DFT results

compound	symmetry	functional	effective mass of electrons [mₑ]
In2F3	C2/m, #12	DFT (PBEsol)	0.80